When thermal ALD of Mo on Mo(321) using Mo(C₆H₆)₂ and HCOOH (doses: 10 Pa for 2 s then 100 Pa for 10 s, with 5 s purges) is calculated with a mean-field microkinetic model on rev-vdW-DF2 (worse than guessing on published processes) (remark: this model missed its lab check; every site acts as a step edge in the model; the precursor already loosens a ligand as it lands; the model has no sink for the precursor's carbon, so any that stays limits growth; saturation is unsure, as dense layers rebuild the surface; no growth of Mo, with solid C favoured; that may be false, as this functional puts deposition too far uphill), the net Mo GPC at 200 °C is 0.00 atoms/nm² and the net Mo GPC at 300 °C is 0.00 atoms/nm².